Relaxed structures from a DFT study of interstitial H near the interface of amorphous HfO2 on monolayer WSe2

They can include metastable forms and reference structures, such as a clean host or a free molecule. Learned potentials proposed many of the starting structures, and made any amorphous part.

A periodic cell (H17Hf100O208Se64W32, charge +1), relaxed in HSE06+D3(BJ):
421
Lattice="13.1978 11.4296 0 -13.1978 11.4296 0 0 0 20.1295" pbc="T T T"
Se -4.551 6.41 1.544
Se 8.66 12.103 1.549
Se -6.225 14.949 1.542
Se 6.976 14.954 1.54
Se -4.555 17.838 1.534
Se -2.873 3.521 1.558
Se 0.387 3.523 1.597
Se 3.648 3.497 1.616
Se -1.24 6.384 1.582
Se 2.013 6.394 1.609
Se 5.279 6.384 1.568
Se 0.387 9.246 1.605
Se -9.552 9.29 1.621
Se -6.192 9.273 1.575
Se -2.886 9.258 1.581
Se 3.635 9.28 1.617
Se 6.994 9.271 1.567
Se 10.311 9.26 1.574
Se -11.18 12.091 1.633
Se -7.884 12.121 1.616
Se -4.538 12.097 1.556
Se -1.244 12.101 1.596
Se 2.013 12.09 1.626
Se 5.309 12.125 1.606
Se 11.957 12.107 1.599
Se -2.874 14.947 1.553
Se 3.649 14.932 1.61
Se 0.387 14.951 1.586
Se -1.243 17.817 1.566
Se 2.02 17.828 1.605
Se 5.288 17.82 1.569
Se 0.39 20.682 1.6
W -1.265 2.577 3.249
W -6.211 5.44 3.175
W -2.905 5.432 3.201
W 3.653 5.42 3.235
W -7.872 8.32 3.202
W -4.55 8.308 3.211
W -1.263 8.283 3.243
W 5.319 8.317 3.196
W 8.644 8.307 3.199
W -6.191 11.173 3.225
W -2.904 11.158 3.237
W 7.003 11.174 3.212
W 10.292 11.159 3.23
W -7.861 14.032 3.243
W -4.546 14.013 3.188
W -1.263 14.006 3.242
W 5.335 14.034 3.236
W 8.649 14.013 3.188
W -6.212 16.87 3.17
W -2.906 16.863 3.191
W 0.369 16.86 3.237
W 3.658 16.852 3.232
W -1.262 19.714 3.233
W 2.013 2.564 3.276
W 0.37 5.428 3.252
W 2.026 8.296 3.269
W -12.82 11.141 3.28
W 0.377 11.141 3.277
W -9.522 11.161 3.287
W 3.673 11.159 3.277
W 2.014 13.995 3.267
W 2.029 19.73 3.263
Se -4.567 6.384 4.831
Se 5.336 6.396 4.804
Se 6.987 9.255 4.847
Se -6.168 14.989 4.83
Se 7.025 14.985 4.832
Se -4.567 17.817 4.822
Se 5.339 17.827 4.813
Se -2.932 3.543 4.867
Se 0.362 3.536 4.916
Se 3.668 3.53 4.899
Se -1.287 6.378 4.897
Se 2.014 6.378 4.896
Se -9.498 9.235 4.911
Se -2.916 9.247 4.889
Se 0.371 9.23 4.922
Se 3.7 9.239 4.908
Se 10.279 9.245 4.878
Se -6.208 9.253 4.859
Se -11.176 12.095 4.941
Se -7.822 12.137 4.909
Se -4.55 12.131 4.875
Se -1.276 12.111 4.911
Se 2.024 12.097 4.934
Se 5.372 12.135 4.895
Se 8.643 12.127 4.867
Se 11.917 12.107 4.912
Se -2.926 14.976 4.862
Se 0.364 14.97 4.905
Se 3.668 14.959 4.893
Se -1.287 17.808 4.884
Se 2.011 17.808 4.885
Se 0.37 20.656 4.917
H -7.361 6.66 7.043
H 5.802 6.758 6.991
H 2.859 17.192 7.129
H 2.794 5.735 7.217
H -4.688 7.028 7.314
O -7.697 14.89 7.273
O 5.45 14.867 7.26
H -4.672 18.547 7.274
H 0.416 0.382 7.512
H 0.369 11.785 7.548
O 3.524 6.116 7.717
O 0.141 10.86 7.717
O 3.552 17.538 7.7
O 0.2 22.308 7.663
O 0.967 2.087 7.77
O -2.22 2.557 7.794
O 6.112 6.401 7.83
O 0.957 13.535 7.773
O -7.051 6.315 7.888
O -2.211 13.94 7.88
O -4.772 7.707 7.993
O 8.442 7.767 7.981
Hf -7.233 13.155 8.063
Hf 5.966 13.164 8.083
O -10.335 9.406 8.193
O 2.831 9.376 8.214
O -9.152 12.405 8.282
O 4.033 12.396 8.273
O 7.973 12.793 8.437
O -0.091 5.039 8.486
O -5.241 12.859 8.54
O -0.076 16.516 8.469
O 1.088 19.139 8.538
Hf -0.494 3.16 8.606
O 1.061 7.668 8.573
Hf -0.476 14.649 8.608
Hf 4.986 4.774 8.672
Hf 5.003 16.142 8.72
O -1.243 8.621 8.92
O -7.138 11.141 8.903
O 6.04 11.147 8.937
O -1.218 20.116 8.918
O -2.496 6.371 9.044
O -2.459 17.874 9
O 3.196 3.804 9.126
Hf 0.657 9.65 9.114
Hf -10.787 13.334 9.088
Hf 2.407 13.326 9.083
O 3.182 15.231 9.145
Hf 3.033 18.969 9.118
Hf 0.711 21.121 9.078
Hf 2.992 7.534 9.165
Hf -3.166 8.226 9.312
O -8.165 8.534 9.342
Hf -9.092 10.494 9.289
Hf 4.083 10.493 9.279
Hf 9.936 13.472 9.311
Hf -3.148 19.742 9.304
Hf 6.847 7.524 9.441
O 5.005 8.524 9.363
Hf -3.208 13.455 9.432
Hf -6.346 7.472 9.476
Hf -0.437 6.671 9.574
O 8.784 15.18 9.606
Hf -0.397 18.169 9.555
O 9.885 11.24 9.674
O -7.436 14.322 9.703
O 5.828 14.336 9.694
O -5.057 9.188 9.844
O -3.314 11.252 9.76
O -11.071 11.405 9.808
O 2.117 11.398 9.802
O -4.398 15.174 9.836
O 8.15 9.221 9.855
Hf -5.374 11.209 9.874
Hf 7.818 11.246 9.871
O -1.368 1.352 10.149
O -6.754 16.99 10.072
O 0.887 2.971 10.221
O 0.848 14.358 10.225
O 6.498 16.91 10.179
O 4.095 17.479 10.211
O -1.885 3.634 10.326
O 4.037 5.986 10.274
O -1.858 15.082 10.311
O -1.446 12.76 10.36
Hf -3.202 16.707 10.526
Hf -3.259 5.169 10.609
O 1.642 6.227 10.642
O 2.259 9.032 10.643
O 1.651 17.671 10.599
O 2.286 20.471 10.622
O -4.385 7.02 10.724
O -4.362 18.474 10.695
O -0.127 10.569 10.927
O -0.118 22.017 10.903
Hf 2.465 4.355 11.018
Hf -5.979 14.595 10.964
Hf 7.31 14.75 11.021
Hf 2.377 15.789 11.004
O -4.862 12.825 11.143
O 8.378 12.879 11.072
O 3.195 13.546 11.116
O -10.011 13.552 11.124
O -0.066 8.011 11.213
O -2.699 8.975 11.222
O -0.044 19.467 11.212
O -2.678 20.434 11.224
O 4.292 10.762 11.344
Hf 11.201 11.162 11.256
O -1.611 6.06 11.404
O -8.89 10.776 11.355
Hf -2.014 11.071 11.395
O -1.559 17.514 11.366
O -6.782 7.837 11.574
O 6.428 7.845 11.565
O -6.119 10.491 11.683
O 7.083 10.498 11.686
Hf -0.506 2.665 11.774
Hf -11.499 10.962 11.844
Hf 1.723 10.972 11.834
Hf -0.522 14.044 11.824
Hf 5.304 6.059 11.88
Hf 5.247 17.493 11.897
O -4.335 4.322 12.121
Hf 1.718 7.725 12.149
Hf -4.729 8.731 12.07
Hf 8.482 8.78 12.074
Hf 1.751 19.163 12.135
O 6.302 13.336 12.31
O -6.427 15.982 12.345
O 0.972 4.215 12.412
O 3.998 4.531 12.37
Hf 4.395 12.715 12.424
O -6.95 13.367 12.366
O 0.89 15.628 12.388
O -3.76 16.06 12.449
O 3.775 16.115 12.386
O 3.848 7.776 12.457
Hf -8.848 12.716 12.459
O 6.35 15.869 12.521
O 3.855 19.23 12.454
Hf -7.897 9.361 12.596
Hf 5.301 9.366 12.587
O 0.787 12.654 12.646
O 11.236 12.734 12.586
O 0.744 1.221 12.66
Hf -1.486 7.631 12.673
Hf -1.463 19.082 12.67
O -1.886 12.619 12.813
H -2.863 15.927 12.836
O 9.371 10.645 12.904
O -3.823 10.654 12.897
Hf -5.572 11.934 13.128
Hf 7.652 11.945 13.141
O 1.377 9.485 13.177
O 1.4 20.892 13.176
O -1.362 3.7 13.32
O -1.44 15.126 13.329
O -10.268 11.59 13.363
O 2.96 11.592 13.353
O -3.44 8.038 13.514
O -3.437 19.491 13.537
O 0.434 7.084 13.609
O -7.604 11.281 13.615
O 5.602 11.28 13.604
O 0.47 18.458 13.569
O -6.02 8.927 13.694
O 7.161 8.928 13.698
O -1.277 9.518 13.67
O -4.593 13.702 13.704
O 8.604 13.659 13.801
O -1.208 20.873 13.758
Hf 7.859 15.629 13.938
O 5.272 6.246 14.032
O -9.558 13.89 14.027
O 3.692 13.898 13.986
Hf -5.31 15.63 13.999
Hf 0.063 5.03 14.138
O -5.198 6.198 14.115
Hf 0.038 16.457 14.123
O 5.259 17.728 14.065
Hf -2.617 2.384 14.203
O -1.745 6.17 14.158
O -5.214 17.625 14.212
O -1.753 17.614 14.152
Hf -2.643 13.77 14.298
Hf 4.292 15.781 14.427
Hf 4.214 4.347 14.463
O 2.666 5.633 14.501
Hf -11.363 12.935 14.483
Hf 1.879 12.953 14.466
O -8.343 8.982 14.618
O 4.814 8.995 14.607
O 2.717 17.024 14.606
Hf -2.943 10.008 14.781
Hf 10.305 9.959 14.788
O 0.646 14.507 14.819
O 0.679 3.11 14.866
O -6.996 15.248 14.991
O -3.588 4.237 15.141
Hf -6.534 7.531 15.083
Hf 6.637 7.545 15.084
Hf 0.341 9.4 15.074
O -5.529 11.384 15.108
O 7.649 11.451 15.136
O 10.556 11.99 15.087
O 6.245 15.285 15.082
Hf 0.395 20.756 15.147
Hf -3.432 6.474 15.165
Hf 3.501 7.32 15.211
O -3.543 15.657 15.184
Hf -3.432 17.915 15.204
O -3.031 12.057 15.337
Hf 3.55 18.717 15.266
O -11.992 11.234 15.472
O 1.219 11.244 15.452
Hf -7.578 10.729 15.566
Hf 5.598 10.771 15.564
O 2.083 8.614 15.762
O 2.228 20.108 15.791
O -3.012 8.341 15.948
O -1.274 10.329 16.024
O -2.953 19.72 16.009
O -1.714 2.604 16.095
O -1.7 13.973 16.143
O -0.053 16.559 16.123
O -0.029 5.171 16.158
O -1.225 21.588 16.186
O -5.222 6.866 16.447
O -7.961 7.107 16.419
O 5.175 7.1 16.37
O 2.281 2.07 16.499
O 4.215 3.993 16.544
O 7.953 6.99 16.477
O 2.256 13.516 16.482
O 4.22 15.396 16.528
O -6.51 9.375 16.607
O 6.601 9.4 16.628
O -7.134 12.566 16.648
O 6.036 12.569 16.7
O -0.008 19.267 16.654
O -0.269 8.007 16.791
O -9.173 11.077 16.826
O 3.989 11.1 16.816
O -5.082 14.278 16.813
Hf 0.221 3.208 16.926
O 9.556 10.638 16.936
Hf -4.902 12.199 16.943
O 8.098 14.288 16.908
Hf 0.227 14.626 16.899
O 2.939 6.578 17.019
Hf 11.411 11.99 17.037
Hf 8.22 12.203 17.016
Hf -7.023 14.778 17.024
O -2.993 5.815 17.088
Hf 6.172 14.828 17.086
O 3.005 18.007 17.084
Hf -3.123 3.704 17.248
O -3.603 10.597 17.212
Hf -1.822 11.986 17.181
O -3.104 17.255 17.156
Hf -3.103 15.147 17.311
Hf -11.26 11.565 17.425
Hf 1.915 11.583 17.421
O 0.063 1.172 17.59
O 0.065 12.602 17.63
Hf 1.674 7.992 17.808
Hf -2.438 8.902 17.824
Hf -0.746 17.615 17.832
Hf 1.758 19.433 17.836
Hf -0.826 6.115 17.886
O 9.941 13.062 17.907
O -6.743 16.558 17.949
Hf -2.622 20.423 17.886
O -3.262 13.115 18.014
O 6.459 16.568 18.048
Hf 3.195 3.093 18.103
Hf 3.19 14.563 18.09
O -1.297 15.577 18.135
O -1.311 4.093 18.159
Hf 4.699 6.432 18.178
Hf 4.764 17.904 18.241
Hf -5.025 6.427 18.326
O 1.386 9.935 18.298
Hf -5.076 17.828 18.311
O 1.391 21.362 18.3
O 1.405 3.735 18.399
Hf -8.113 11.923 18.434
O 1.4 15.205 18.363
O -5.901 11.488 18.55
Hf 5.03 11.945 18.452
O -4.327 8.365 18.631
Hf -6.112 9.434 18.564
Hf 6.932 9.391 18.6
O 7.278 11.437 18.6
O -7.97 14.008 18.637
O 8.779 8.407 18.691
O -1.454 10.518 18.721
O 5.199 14.015 18.675
O 11.504 10.65 18.761
O -10.079 12.548 18.806
O 3.083 12.575 18.795
O -1.827 18.95 18.814
O -4.19 4.572 18.931
O 0.8 6.603 18.856
O -1.916 7.4 18.919
O 6.395 7.44 18.911
O -6.715 7.491 18.919
O 3.584 8.029 18.914
H -0.511 10.382 18.909
O -4.255 15.966 18.948
O 0.827 18.055 18.878
O 3.659 19.503 18.962
O 3.603 4.958 19.139
O 3.627 16.404 19.148
H -0.793 21.948 19.081
H -9.033 8.903 19.173
H 4.052 8.861 19.167
O -7.926 10.084 19.177
O 5.163 10.095 19.196
H 2.716 16.734 19.245
H 2.688 5.271 19.257
H -4.773 15.386 19.515
H 8.484 15.43 19.5

A periodic cell (H17Hf100O208Se64W32, net moment 1 μB), relaxed in HSE06+D3(BJ):
421
Lattice="13.1978 11.4296 0 -13.1978 11.4296 0 0 0 20.1295" pbc="T T T"
Se -4.548 6.412 1.546
Se 6.978 14.955 1.544
Se -4.555 17.84 1.544
Se -2.871 3.522 1.561
Se 0.39 3.526 1.6
Se 3.652 3.502 1.624
Se -1.237 6.385 1.585
Se 2.02 6.396 1.618
Se 5.282 6.387 1.582
Se 0.392 9.246 1.609
Se -9.55 9.291 1.618
Se -6.19 9.275 1.574
Se -2.883 9.259 1.58
Se 3.642 9.283 1.629
Se 6.996 9.273 1.578
Se 10.31 9.261 1.579
Se -11.178 12.095 1.632
Se -7.882 12.125 1.616
Se -4.537 12.102 1.557
Se -1.241 12.102 1.596
Se 2.018 12.09 1.629
Se 5.312 12.126 1.613
Se 8.661 12.104 1.556
Se 11.958 12.109 1.601
Se -2.874 14.95 1.557
Se 3.653 14.933 1.611
Se -6.224 14.953 1.55
Se 0.389 14.953 1.587
Se -1.244 17.819 1.569
Se 2.021 17.83 1.602
Se 5.291 17.822 1.569
Se 0.39 20.683 1.6
W -6.209 5.442 3.176
W -2.903 5.435 3.204
W 3.658 5.422 3.248
W -7.87 8.322 3.201
W -4.548 8.31 3.212
W -1.26 8.286 3.245
W 5.324 8.319 3.211
W 8.646 8.309 3.208
W -6.19 11.174 3.224
W -2.902 11.159 3.237
W 7.006 11.177 3.221
W 10.294 11.161 3.235
W -7.86 14.033 3.249
W -4.545 14.015 3.193
W -1.261 14.007 3.244
W 5.337 14.037 3.241
W 8.651 14.016 3.193
W -6.21 16.871 3.182
W -2.904 16.865 3.197
W 0.371 16.862 3.237
W 3.659 16.855 3.232
W -1.26 19.716 3.236
W -1.262 2.579 3.252
W 2.016 2.566 3.28
W 0.372 5.43 3.257
W 2.029 8.299 3.276
W -12.818 11.144 3.28
W 0.379 11.143 3.279
W -9.52 11.162 3.285
W 3.676 11.162 3.285
W 2.016 13.998 3.268
W 2.031 19.731 3.261
Se -4.566 6.387 4.833
Se 5.342 6.398 4.824
Se -6.167 14.987 4.841
Se 7.026 14.99 4.836
Se -4.562 17.817 4.832
Se 5.339 17.83 4.812
Se -2.929 3.546 4.871
Se 0.364 3.537 4.92
Se 3.671 3.527 4.908
Se -1.286 6.381 4.9
Se 2.013 6.381 4.902
Se -9.496 9.237 4.909
Se -2.914 9.25 4.889
Se 0.371 9.233 4.925
Se 3.702 9.242 4.917
Se 10.284 9.247 4.884
Se -6.207 9.255 4.859
Se 6.992 9.258 4.859
Se -11.172 12.095 4.942
Se -7.822 12.133 4.908
Se -4.548 12.13 4.876
Se -1.275 12.112 4.912
Se 2.024 12.101 4.938
Se 5.374 12.139 4.903
Se 8.648 12.13 4.874
Se 11.922 12.108 4.915
Se -2.923 14.976 4.867
Se 0.366 14.973 4.906
Se 3.668 14.964 4.895
Se -1.282 17.81 4.887
Se 2.013 17.811 4.885
Se 0.374 20.658 4.917
H -7.375 6.658 7.042
H 2.854 5.724 7.144
H 5.841 6.666 7.059
H 2.825 17.146 7.17
H -4.702 7.029 7.309
O -7.73 14.862 7.266
O 5.45 14.866 7.26
H -4.696 18.473 7.332
H 0.391 0.345 7.538
H 0.369 11.782 7.547
O 3.555 6.095 7.689
O 0.144 10.854 7.706
O 3.539 17.525 7.691
O 0.16 22.276 7.693
O 0.959 2.071 7.77
O -2.23 2.529 7.797
O 0.962 13.528 7.759
O -7.06 6.311 7.885
O 6.152 6.313 7.901
O -2.188 13.91 7.853
O -4.785 7.711 7.983
O 8.415 7.725 8.007
Hf -7.222 13.157 8.098
Hf 5.962 13.161 8.087
O -10.366 9.391 8.197
O 2.839 9.377 8.182
O -9.161 12.396 8.286
O 4.031 12.391 8.264
O 7.967 12.78 8.437
O -0.076 16.513 8.432
O -0.101 5.018 8.495
O 1.057 7.663 8.546
O -5.217 12.778 8.457
Hf -0.506 3.137 8.608
Hf -0.481 14.645 8.593
O 1.058 19.109 8.554
Hf 5.001 4.709 8.721
Hf 4.998 16.141 8.722
O -1.252 8.619 8.9
O -7.159 11.138 8.921
O 6.033 11.149 8.939
O -1.249 20.06 8.924
O -2.508 6.372 9.022
O -2.506 17.817 9.043
O 3.181 3.802 9.136
Hf 3.009 7.523 9.107
Hf 0.658 9.641 9.105
Hf -10.79 13.322 9.089
Hf 2.404 13.323 9.073
O 3.178 15.23 9.142
Hf 3.009 18.957 9.114
Hf 0.673 21.08 9.104
Hf -3.177 8.231 9.303
O -8.179 8.53 9.325
O 5.025 8.532 9.33
Hf -9.109 10.484 9.285
Hf 4.082 10.481 9.273
Hf 9.918 13.456 9.318
Hf -3.178 19.677 9.331
Hf -3.247 13.446 9.383
Hf -0.447 6.675 9.55
Hf -6.358 7.478 9.472
Hf 6.842 7.482 9.493
O -4.408 15.159 9.64
O 8.769 15.172 9.598
Hf -0.443 18.124 9.563
O 9.865 11.227 9.685
O -7.382 14.336 9.703
O 5.82 14.334 9.695
O -5.068 9.186 9.839
O -3.324 11.24 9.77
O -11.083 11.4 9.823
O 2.115 11.396 9.789
O 8.124 9.196 9.865
Hf -5.384 11.216 9.867
Hf 7.807 11.228 9.876
O -1.404 1.337 10.174
O 0.855 2.925 10.223
O 4.101 6.061 10.204
O 0.846 14.35 10.214
O -6.701 16.899 10.193
O 6.494 16.906 10.179
O 4.096 17.49 10.202
O -1.905 3.625 10.323
O -1.825 15.115 10.274
O -1.454 12.76 10.352
Hf -3.271 5.171 10.588
O 1.655 6.231 10.607
O 2.266 9.031 10.611
Hf -3.252 16.61 10.604
O 1.646 17.652 10.604
O 2.264 20.458 10.626
O -4.391 7.02 10.71
O -4.381 18.464 10.734
O -0.125 10.566 10.914
O -0.145 21.998 10.916
Hf 2.369 4.345 11.006
Hf 7.302 14.748 11.022
Hf -5.922 14.782 11.033
Hf 2.364 15.772 11.006
O -4.925 12.86 11.094
O 8.371 12.875 11.07
O 3.193 13.54 11.109
O -10.007 13.569 11.118
O -0.068 8.007 11.184
O -2.697 8.968 11.21
O -0.061 19.441 11.205
O -2.697 20.425 11.236
O -8.888 10.762 11.346
O 4.287 10.76 11.343
Hf 11.169 11.138 11.277
O -1.623 6.061 11.381
Hf -2.014 11.073 11.387
O -1.62 17.504 11.408
O -6.792 7.837 11.563
O 6.395 7.845 11.586
O -6.122 10.482 11.683
O 7.075 10.495 11.694
H -3.225 13.86 11.677
Hf -0.549 2.645 11.779
Hf -11.52 10.957 11.849
Hf 1.72 10.984 11.818
Hf -0.549 14.039 11.809
Hf 5.225 6.077 11.904
Hf 5.24 17.497 11.89
O -4.349 4.333 12.107
Hf 1.724 7.727 12.117
Hf -4.731 8.739 12.06
Hf 8.464 8.767 12.089
O -4.372 15.814 12.121
Hf 1.738 19.144 12.135
O 6.297 13.33 12.304
O -6.94 13.371 12.345
O 0.886 4.208 12.388
O 3.762 4.694 12.388
Hf -8.828 12.709 12.424
Hf 4.392 12.712 12.418
O 0.875 15.623 12.381
O 3.768 16.118 12.378
O 3.822 7.807 12.466
O -6.869 15.893 12.543
O 6.334 15.863 12.527
O 3.845 19.228 12.456
Hf -7.897 9.36 12.593
Hf 5.282 9.373 12.607
O 0.799 12.665 12.627
O 11.224 12.71 12.619
O 0.734 1.219 12.658
Hf -1.487 7.63 12.652
Hf -1.48 19.079 12.673
O 9.365 10.648 12.905
O -3.822 10.662 12.88
O -1.837 12.565 12.856
Hf 7.646 11.944 13.142
Hf -5.588 11.954 13.112
O 1.366 9.487 13.159
O 1.385 20.879 13.178
O -1.403 3.693 13.327
O -10.269 11.594 13.343
O 2.957 11.591 13.347
O -1.458 15.113 13.301
O -3.44 8.035 13.495
O 0.452 7.045 13.568
O -7.606 11.284 13.609
O 5.597 11.288 13.613
O 0.45 18.434 13.559
O -3.448 19.507 13.553
O -6.021 8.92 13.686
O 7.145 8.939 13.714
O -1.277 9.504 13.657
O -4.621 13.675 13.773
O 8.587 13.667 13.793
O -1.221 20.884 13.757
Hf -5.338 15.648 13.943
Hf 7.861 15.642 13.931
O -9.531 13.899 13.983
O 3.693 13.904 13.975
Hf 0.034 5.022 14.135
O -5.193 6.207 14.106
O -1.748 6.177 14.147
O 5.226 6.312 14.075
Hf -0.022 16.437 14.096
O 5.272 17.738 14.055
Hf -2.639 2.377 14.219
O -5.222 17.646 14.15
O -1.784 17.619 14.156
Hf -2.659 13.795 14.269
Hf 4.288 4.342 14.423
Hf 1.879 12.968 14.449
Hf 4.311 15.786 14.414
Hf -11.345 12.951 14.462
O 2.7 5.579 14.611
O -8.341 8.986 14.617
O 4.799 9.006 14.631
O 2.752 17.027 14.61
Hf -2.945 10.029 14.768
Hf 10.295 9.957 14.794
O 0.637 14.509 14.813
O 0.666 3.107 14.853
Hf 0.348 9.43 15.046
O -3.595 4.238 15.142
Hf -6.53 7.536 15.081
Hf 6.616 7.548 15.091
O -5.528 11.364 15.101
O 7.652 11.444 15.139
O 10.493 11.995 15.128
O -6.956 15.286 15.073
O 6.26 15.297 15.089
Hf 0.39 20.77 15.14
Hf -3.431 6.486 15.158
O -3.586 15.679 15.154
Hf -3.457 17.911 15.198
Hf 3.49 7.283 15.257
O -3.038 12.071 15.343
Hf 3.556 18.723 15.261
O 1.234 11.247 15.437
O -11.99 11.242 15.452
Hf -7.565 10.733 15.558
Hf 5.6 10.765 15.569
O 2.031 8.571 15.771
O 2.215 20.102 15.783
O -3.024 8.355 15.928
O -1.263 10.344 15.993
O -2.977 19.724 16.016
O -1.718 2.601 16.099
O -1.717 14.001 16.119
O -0.069 16.566 16.104
O -0.054 5.175 16.161
O -1.238 21.601 16.177
O -5.22 6.855 16.442
O -7.957 7.1 16.416
O 5.174 7.119 16.419
O 2.28 2.069 16.477
O 4.23 3.968 16.53
O 7.932 6.938 16.466
O 2.264 13.52 16.467
O 4.23 15.395 16.521
O -6.508 9.364 16.598
O 6.616 9.4 16.636
O -7.124 12.568 16.645
O 6.039 12.572 16.7
O -0.028 19.285 16.657
O -9.168 11.077 16.815
O 3.991 11.1 16.82
Hf 0.223 3.209 16.914
O -0.335 8.023 16.851
Hf -4.886 12.199 16.924
O -5.069 14.275 16.869
O 8.103 14.289 16.915
Hf 0.22 14.638 16.884
O 9.551 10.634 16.986
Hf 8.226 12.205 17.015
O -2.984 5.816 17.08
O 2.934 6.59 17.081
Hf 11.406 11.992 17.056
Hf -7.005 14.794 17.061
Hf 6.178 14.836 17.09
O -3.095 17.254 17.147
O 3.007 18.017 17.084
O -3.577 10.594 17.206
Hf -1.82 11.992 17.166
Hf -3.122 3.707 17.252
Hf -3.108 15.15 17.297
Hf -11.255 11.568 17.405
Hf 1.921 11.597 17.409
O 0.066 1.175 17.583
O 0.069 12.614 17.605
Hf 1.651 8.002 17.832
Hf -2.392 8.891 17.799
Hf -0.757 17.613 17.82
Hf 1.751 19.435 17.827
Hf -0.841 6.105 17.91
O 9.943 13.068 17.927
Hf -2.607 20.417 17.885
O -3.239 13.114 18.018
O -6.754 16.567 18.01
Hf 3.206 3.097 18.078
Hf 3.192 14.57 18.075
O -1.295 15.576 18.131
O 6.461 16.572 18.056
O -1.313 4.081 18.169
Hf 4.697 6.458 18.225
Hf 4.767 17.912 18.24
Hf -5.015 6.439 18.324
O 1.381 9.954 18.296
O 1.402 15.216 18.343
Hf -5.079 17.831 18.318
O 1.384 21.368 18.286
O 1.413 3.746 18.375
Hf -8.109 11.924 18.422
Hf 5.034 11.953 18.45
O -5.885 11.483 18.535
O -4.321 8.37 18.612
Hf -6.098 9.437 18.55
Hf 6.947 9.405 18.604
O 7.277 11.454 18.606
O 8.784 8.401 18.683
O -1.426 10.514 18.697
O -7.976 14 18.655
O 5.199 14.021 18.675
O 11.541 10.635 18.763
O -10.081 12.548 18.785
O 3.082 12.585 18.788
O -1.838 18.934 18.825
O -4.185 4.581 18.933
O 0.783 6.611 18.882
O -1.949 7.382 18.935
O -6.71 7.496 18.918
O 6.404 7.462 18.937
H -0.477 10.385 18.869
O 0.82 18.056 18.866
O 3.564 8.054 18.953
O -4.24 15.983 18.957
O 3.657 19.513 18.959
H -0.742 21.926 19.042
O 3.608 4.949 19.147
O 3.628 16.408 19.142
H 2.688 5.253 19.246
H -9.032 8.911 19.168
H 4.038 8.887 19.188
O -7.915 10.09 19.174
O 5.172 10.105 19.201
H 2.717 16.739 19.232
H -4.757 15.399 19.519
H 8.482 15.44 19.496
